Simulation summary

K2SnSeTe (P21/m, no. 11) was studied in hybrid DFT (HSE06), where its volume equals 39.9 Å³/atom.